When Zn at the Σ5 (210)[001] symmetric tilt grain boundary in fcc Cu (1.17 solute atoms per nm²) is calculated with DFT-PBEsol (remark: the same calculation in r2SCAN missed its lab check), the solute segregation energy from its most stable site in bulk Cu to the most favourable segregation site (negative for exothermic segregation) is -0.17 eV.